Q: What does r2SCAN meta-GGA give for orthorhombic Ga<sub>2</sub>Ca<sub>2</sub>O<sub>5</sub> in Fmmm, orthorhombic?
A: The highest zone-centre vibration of the computed cell is 743.2 cm⁻¹.